Computed values

TASK gives an O vacancy with added H and F near the interface of amorphous Al2O3 on bixbyite In2O3(001) (0.0 Å into the bixbyite In2O3 from interface 1) (remark: one site in one model; shallow levels aren't counted) a stable defect charge at EF = 0, with EF measured from the VBM of bixbyite In₂O₃ of 2 e and a most stable charge state for EF at the bixbyite In₂O₃ CBM of 0.00 e.